Simulation summary

compound & case & method & remark & log D (base 10, D in cm²/s) at 100 °C with E$_F$ pinned at the CBM and trapping in the 0 charge state & log D (base 10, D in cm²/s) at 200 °C with E$_F$ pinned at the CBM and trapping in the 0 charge state & log D (base 10, D in cm²/s) at 300 °C with E$_F$ pinned at the CBM and trapping in the 0 charge state & log D (base 10, D in cm²/s) at 400 °C with E$_F$ pinned at the CBM and trapping in the 0 charge state \\
\hline
low-density amorphous InGaZnO$_4$ (5.53 g/cm³) with an O vacancy & 168-atom sample no. 3 & r2SCAN + transition-state theory & a learned potential made the glass; not checked against measurements; corrected for the glass's own relaxation & -18.5 & -15.1 & -12.8 & -11.2 \\